Computed values

regular Si-Si bond with added 2 F near the interface of SiO2 on Si(001) (model 2), 1.9 Å into the Si from interface 1
functional: HISS
remark: one site in one model; one charge is only metastable; the same calculation in HSE06 missed its lab check
Fermi energy relative to the Si VBM at which charge states +2 and 0 are equally stable: -0.96 eV